Calculated properties

Calculations on gaseous Ta(NtBu)(NMe2)3 (name: (tert-butylimido)tris(dimethylamido)tantalum) with G0W0@ωB97X-D3(BJ)//ωB97X-D3(BJ) (remark: not checked against measurements) yield a binding energy of occupied level 19 counted down from the HOMO, degenerate levels counted once of 22.0 eV, a binding energy of occupied level 20 counted down from the HOMO, degenerate levels counted once of 22.2 eV, a binding energy of occupied level 21 counted down from the HOMO, degenerate levels counted once of 22.6 eV, a binding energy of occupied level 22 counted down from the HOMO, degenerate levels counted once of 26.0 eV and a binding energy of occupied level 23 counted down from the HOMO, degenerate levels counted once of 26.9 eV. With G0W0@ωB97X-D3(BJ)//ωB97X-D3(BJ), we obtain for gaseous RhCp(C2H4)2 (name: (cyclopentadienyl)bis(ethylene)rhodium) (remark: not checked against measurements) a binding energy of occupied level 19 counted down from the HOMO, degenerate levels counted once of 18.0 eV, a binding energy of occupied level 20 counted down from the HOMO, degenerate levels counted once of 18.8 eV, a binding energy of occupied level 21 counted down from the HOMO, degenerate levels counted once of 19.2 eV, a binding energy of occupied level 22 counted down from the HOMO, degenerate levels counted once of 22.6 eV, a binding energy of occupied level 23 counted down from the HOMO, degenerate levels counted once of 23.6 eV and a binding energy of occupied level 24 counted down from the HOMO, degenerate levels counted once of 27.0 eV. Calculations on gaseous Rh(Me-amd)(C2H4) (name: (N,N'-dimethylacetamidinato)(ethylene)rhodium) with G0W0@ωB97X-D3(BJ)//ωB97X-D3(BJ) (remark: not checked against measurements) yield a binding energy of occupied level 19 counted down from the HOMO, degenerate levels counted once of 22.9 eV, a binding energy of occupied level 20 counted down from the HOMO, degenerate levels counted once of 23.7 eV, a binding energy of occupied level 21 counted down from the HOMO, degenerate levels counted once of 26.5 eV and a binding energy of occupied level 22 counted down from the HOMO, degenerate levels counted once of 29.1 eV. Calculations on gaseous GeCl2(OtBu) (name: (tert-butoxo)dichlorogermanium) with G0W0@ωB97X-D3(BJ)//ωB97X-D3(BJ) (remark: not checked against measurements) yield a binding energy of occupied level 19 counted down from the HOMO, degenerate levels counted once of 15.9 eV, a binding energy of occupied level 20 counted down from the HOMO, degenerate levels counted once of 16.2 eV, a binding energy of occupied level 21 counted down from the HOMO, degenerate levels counted once of 17.2 eV, a binding energy of occupied level 22 counted down from the HOMO, degenerate levels counted once of 19.4 eV, a binding energy of occupied level 23 counted down from the HOMO, degenerate levels counted once of 22.8 eV and a binding energy of occupied level 24 counted down from the HOMO, degenerate levels counted once of 24.9 eV. With G0W0@ωB97X-D3(BJ)//ωB97X-D3(BJ), we obtain for gaseous Fe(allyl)2 (name: bis(allyl)iron) (remark: not checked against measurements) a binding energy of occupied level 19 counted down from the HOMO, degenerate levels counted once of 16.2 eV, a binding energy of occupied level 20 counted down from the HOMO, degenerate levels counted once of 18.4 eV, a binding energy of occupied level 21 counted down from the HOMO, degenerate levels counted once of 21.4 eV and a binding energy of occupied level 22 counted down from the HOMO, degenerate levels counted once of 25.0 eV. Calculations on gaseous Sc(MeCp) (name: (methylcyclopentadienyl)scandium) with G0W0@ωB97X-D3(BJ)//ωB97X-D3(BJ) (remark: not checked against measurements) yield a binding energy of occupied level 19 counted down from the HOMO, degenerate levels counted once of 37.8 eV. Calculations on gaseous SiMe2(OtBu) (name: (tert-butoxo)dimethylsilicon) with G0W0@ωB97X-D3(BJ)//ωB97X-D3(BJ) (remark: not checked against measurements) yield a binding energy of occupied level 19 counted down from the HOMO, degenerate levels counted once of 22.7 eV, a binding energy of occupied level 20 counted down from the HOMO, degenerate levels counted once of 25.1 eV and a binding energy of occupied level 21 counted down from the HOMO, degenerate levels counted once of 30.6 eV. Calculations on gaseous Ru(O2CH)2 (name: bis(formato)ruthenium) with G0W0@ωB97X-D3(BJ)//ωB97X-D3(BJ) (remark: not checked against measurements) yield a binding energy of occupied level 19 counted down from the HOMO, degenerate levels counted once of 34.0 eV. Calculations on gaseous Cu(hfac) (name: (hexafluoroacetylacetonato)copper) with G0W0@ωB97X-D3(BJ)//ωB97X-D3(BJ) (remark: not checked against measurements) yield a binding energy of occupied level 19 counted down from the HOMO, degenerate levels counted once of 18.6 eV, a binding energy of occupied level 20 counted down from the HOMO, degenerate levels counted once of 20.4 eV, a binding energy of occupied level 21 counted down from the HOMO, degenerate levels counted once of 21.0 eV, a binding energy of occupied level 22 counted down from the HOMO, degenerate levels counted once of 22.1 eV, a binding energy of occupied level 23 counted down from the HOMO, degenerate levels counted once of 23.7 eV and a binding energy of occupied level 24 counted down from the HOMO, degenerate levels counted once of 24.6 eV. With G0W0@ωB97X-D3(BJ)//ωB97X-D3(BJ), we obtain for gaseous Zr(MeCp)2Me(OMe) (name: methoxo(methyl)bis(methylcyclopentadienyl)zirconium) (remark: not checked against measurements) a binding energy of occupied level 19 counted down from the HOMO, degenerate levels counted once of 18.0 eV, a binding energy of occupied level 20 counted down from the HOMO, degenerate levels counted once of 20.4 eV, a binding energy of occupied level 21 counted down from the HOMO, degenerate levels counted once of 21.3 eV, a binding energy of occupied level 22 counted down from the HOMO, degenerate levels counted once of 21.3 eV, a binding energy of occupied level 23 counted down from the HOMO, degenerate levels counted once of 22.3 eV and a binding energy of occupied level 24 counted down from the HOMO, degenerate levels counted once of 23.7 eV. With G0W0@ωB97X-D3(BJ)//ωB97X-D3(BJ), we obtain for gaseous TiCp(OMe)3 (name: (cyclopentadienyl)trimethoxotitanium) (remark: not checked against measurements) a binding energy of occupied level 19 counted down from the HOMO, degenerate levels counted once of 27.3 eV and a binding energy of occupied level 20 counted down from the HOMO, degenerate levels counted once of 29.6 eV. Calculations on gaseous HfMe(NMe2)2 (name: bis(dimethylamido)(methyl)hafnium) with G0W0@ωB97X-D3(BJ)//ωB97X-D3(BJ) (remark: not checked against measurements) yield a binding energy of occupied level 19 counted down from the HOMO, degenerate levels counted once of 27.1 eV and a binding energy of occupied level 20 counted down from the HOMO, degenerate levels counted once of 39.2 eV.